DFT results

When monoclinic Ag2PdP2O7 (C2/c) (-1% (010) biaxial strain) is calculated with PBE, the energy relative to the unstrained cell is 0.804 meV/atom and the mean in-plane stress, positive in tension is -0.857 GPa.